Calculated properties

F interstitial in amorphous InGaZnO₄ (charge -1, as a fluoride ion, with F bonded to In at 2.12 Å, Zn at 2.23 Å, In at 2.28 Å) was studied in r²SCAN (remark: a learned potential made the glass), where its harmonic frequency of the defect's highest localized mode with the host clamped equals 420 cm-1 and its Bader charge of that F equals -0.80 e. Within r²SCAN, N_O in amorphous In-Ga-Zn-O (In:Ga:Zn = 2:1:3) (charge state -1, nitride ion, bond lengths N–Ga 1.87 Å and N–Zn 1.93, 1.94 and 1.97 Å) (remark: a learned potential made the glass) is found to have a harmonic frequency of the defect's highest localized mode with the host clamped of 676 cm-1 and a Bader charge of that N of -1.56 e. Within r²SCAN, Cl on O's site in amorphous In-Zn oxide (In:Zn = 1:1) (charge +1, as a chloride ion, with Cl bonded to In at 2.52 Å, In at 2.55 Å, In at 2.62 Å, In at 2.96 Å) (remark: a learned potential made the glass) is found to have a harmonic frequency of the defect's highest localized mode with the host clamped of 317 cm-1 and a Bader charge of that Cl of -0.66 e. Within r²SCAN, interstitial F in amorphous In-Ga-Zn oxide (In:Ga:Zn = 3:1:1) (charge -1, as a fluoride ion, with F bonded to In at 2.23 Å, In at 2.34 Å, In at 2.53 Å) (remark: a learned potential made the glass) is found to have a harmonic frequency of the defect's highest localized mode with the host clamped of 297 cm-1 and a Bader charge of that F of -0.80 e. Within r²SCAN, interstitial F in amorphous In-Ga-Zn oxide (In:Ga:Zn = 1:4:1) (charge -1, as a fluoride ion, with F bonded to Ga at 1.98 Å, In at 2.20 Å, Ga at 2.32 Å) (remark: a learned potential made the glass) is found to have a harmonic frequency of the defect's highest localized mode with the host clamped of 382 cm-1 and a Bader charge of that F of -0.79 e. Within r²SCAN, F at an interstitial site in amorphous In-Ga-Zn oxide (In:Ga:Zn = 2:1:1 at. ratio) (charge -1, as a fluoride ion, with F bonded to In at 2.15 Å, Zn at 2.23 Å, In at 2.24 Å) (remark: a learned potential made the glass) is found to have a harmonic frequency of the defect's highest localized mode with the host clamped of 372 cm-1 and a Bader charge of that F of -0.80 e. nitrogen substituting for oxygen in amorphous indium gallium oxide with In:Ga = 1:1 (charge -1, as a nitride ion, with N bonded to In at 2.06 Å, In at 2.07 Å, In at 2.09 Å) was studied in r²SCAN (remark: a learned potential made the glass), where its harmonic frequency of the defect's highest localized mode with the host clamped equals 649 cm-1 and its Bader charge of that N equals -1.45 e. Within r²SCAN, one extra H2O molecule (intact or dissociated into two OH groups) in amorphous In-Ga-Zn-O (In:Ga:Zn = 3:2:1) (charge 0, as two hydroxyls, with O bonded to Ga at 1.88 Å, In at 2.24 Å, and O bonded to Ga at 1.98 Å, In at 2.19 Å, In at 2.37 Å) (remark: a learned potential made the glass) is found to have a harmonic frequency of the defect's highest localized mode with the host clamped of 3367 cm-1 and an avg. Bader charge per atom of that O of -1.30 e. Within r²SCAN, N on O's site in amorphous In-Ga-Zn oxide (In:Ga:Zn = 2:3:1) (charge -1, as a nitride ion, with N bonded to Ga at 1.84 Å, Ga at 1.88 Å, Ga at 2.08 Å, In at 2.14 Å) (remark: a learned potential made the glass) is found to have a harmonic frequency of the defect's highest localized mode with the host clamped of 825 cm-1 and a Bader charge of that N of -1.64 e. Within r²SCAN, Cl_O in amorphous In-Ga-Zn-O (In:Ga:Zn = 2:1:2) (charge +1, as a chloride ion, with Cl bonded to Zn at 2.38 Å, In at 2.50 Å, In at 2.61 Å, In at 2.72 Å) (remark: a learned potential made the glass) is found to have a harmonic frequency of the defect's highest localized mode with the host clamped of 289 cm-1 and a Bader charge of that Cl of -0.65 e. Cl_O in amorphous In-Ga-Zn-O (In:Ga:Zn = 1:2:1) (charge -1, as a chloride ion, with two electrons trapped near it, with Cl bonded to In at 2.61 Å, In at 2.76 Å, In at 2.82 Å) was studied in r²SCAN (remark: a learned potential made the glass; the ion has left its site, so it's more like an interstitial near a neutral vacancy), where its harmonic frequency of the defect's highest localized mode with the host clamped equals 224 cm-1 and its Bader charge of that Cl equals -0.68 e. Within r²SCAN, fluorine substituting for oxygen in amorphous gallium zinc oxide with Ga:Zn = 5:1 (charge state +1, fluoride ion, F–Ga bond lengths 1.91 and 2.08 Å) (remark: a learned potential made the glass) is found to have a harmonic frequency of the defect's highest localized mode with the host clamped of 456 cm-1 and a Bader charge of that F of -0.81 e. Within r²SCAN, fluorine substituting for oxygen in amorphous indium zinc oxide with In:Zn = 2:1 (charge +1, as a fluoride ion, with F bonded to Zn at 1.99 Å, Zn at 2.18 Å, In at 2.29 Å, In at 2.36 Å) (remark: a learned potential made the glass) is found to have a harmonic frequency of the defect's highest localized mode with the host clamped of 396 cm-1 and a Bader charge of that F of -0.80 e. Within r²SCAN, nitrogen substituting for oxygen in amorphous indium zinc oxide with In:Zn = 1:2 (charge -1, as a nitride ion, with N bonded to Zn at 1.87 Å, Zn at 1.88 Å, Zn at 1.91 Å, Zn at 1.99 Å) (remark: a learned potential made the glass) is found to have a harmonic frequency of the defect's highest localized mode with the host clamped of 668 cm-1 and a Bader charge of that N of -1.49 e. Cl on O's site in amorphous Ga-Zn oxide (Ga:Zn = 1:5) (charge +1, as a chloride ion, with Cl bonded to Ga at 2.21 Å, Zn at 2.52 Å, Zn at 2.85 Å) was studied in r²SCAN (remark: a learned potential made the glass), where its harmonic frequency of the defect's highest localized mode with the host clamped equals 308 cm-1 and its Bader charge of that Cl equals -0.63 e. Within r²SCAN, chlorine substituting for oxygen in amorphous indium gallium oxide with In:Ga = 3:1 (charge -1, as a chloride ion, with two electrons trapped near it, with Cl bonded to Ga at 2.31 Å, In at 2.51 Å) (remark: a learned potential made the glass; in a larger cell the conduction band may take its electrons; the ion has left its site, so it's more like an interstitial near a neutral vacancy) is found to have a harmonic frequency of the defect's highest localized mode with the host clamped of 298 cm-1 and a Bader charge of that Cl of -0.65 e. O at an interstitial site in amorphous In-Ga-Zn oxide (In:Ga:Zn = 4:1:1 at. ratio) (charge -2, as an oxide ion, with O bonded to In at 2.10 Å, In at 2.20 Å, In at 2.20 Å, In at 2.31 Å) was studied in r²SCAN (remark: a learned potential made the glass), where its harmonic frequency of the defect's highest localized mode with the host clamped equals 509 cm-1 and its Bader charge of that O equals -1.30 e. one added water molecule (whole or as two hydroxyls) in amorphous In-Ga oxide (In:Ga = 1:5) (charge 0, as two hydroxyls, with O bonded to Ga at 1.92 Å, Ga at 2.02 Å, and O bonded to In at 2.18 Å, In at 2.21 Å) was studied in r²SCAN (remark: a learned potential made the glass), where its harmonic frequency of the defect's highest localized mode with the host clamped equals 3604 cm-1 and its avg. Bader charge per atom of that O equals -1.29 e. O at an interstitial site in amorphous In-Ga-Zn oxide (In:Ga:Zn = 10:1:1 at. ratio) (charge -2, as an oxide ion, with O bonded to In at 2.06 Å, In at 2.07 Å, In at 2.16 Å) was studied in r²SCAN (remark: a learned potential made the glass), where its harmonic frequency of the defect's highest localized mode with the host clamped equals 587 cm-1 and its Bader charge of that O equals -1.30 e. Within r²SCAN, N on O's site in amorphous In-Ga-Zn oxide (In:Ga:Zn = 5:1:6) (charge -1, as a nitride ion, with N bonded to Ga at 1.84 Å, In at 2.11 Å, In at 2.13 Å) (remark: a learned potential made the glass) is found to have a harmonic frequency of the defect's highest localized mode with the host clamped of 701 cm-1 and a Bader charge of that N of -1.53 e. F_O in amorphous In-Ga-Zn-O (In:Ga:Zn = 4:2:3) (charge -1, as a fluoride ion, with two electrons trapped near it, with F bonded to Ga at 1.86 Å, Zn at 2.11 Å, In at 2.63 Å) was studied in r²SCAN (remark: a learned potential made the glass; in a larger cell the conduction band may take its electrons), where its harmonic frequency of the defect's highest localized mode with the host clamped equals 465 cm-1 and its Bader charge of that F equals -0.80 e. Within r²SCAN, N on O's site in amorphous In2O3 (charge -1, as a nitride ion, with N bonded to In at 2.08 Å, In at 2.09 Å, In at 2.15 Å) (remark: a learned potential made the glass; in a larger cell the conduction band may take its electrons) is found to have a harmonic frequency of the defect's highest localized mode with the host clamped of 638 cm-1 and a Bader charge of that N of -1.41 e. Within r²SCAN, O at an interstitial site in amorphous In-Ga-Zn oxide (In:Ga:Zn = 1:3:6 at. ratio) (charge -2, as an oxide ion, with O bonded to Zn at 1.95 Å, Ga at 2.03 Å, Zn at 2.18 Å, In at 2.21 Å, Zn at 2.40 Å) (remark: a learned potential made the glass) is found to have a harmonic frequency of the defect's highest localized mode with the host clamped of 493 cm-1 and a Bader charge of that O of -1.31 e.